{"formula": "Nb1 S3 Se1 W1", "sg": "P3m1", "xc": "optB88-vdW", "remark": "doubtful: it includes the strain energy of another functional's geometry", "energy of formation [eV/atom]": -1.03}
{"formula": "LaTi2ScO6", "sg": "Cm", "xc": "r²SCAN", "remark": "doubtful: it includes the strain energy of another functional's geometry", "energy of formation [eV/atom]": -3.32}